Calculated properties

At the r2SCAN meta-GGA level, Ta2NbRu(110) in Fm-3m, No. 225 (film thickness 13.5 Å) shows a work function of 4.49 eV.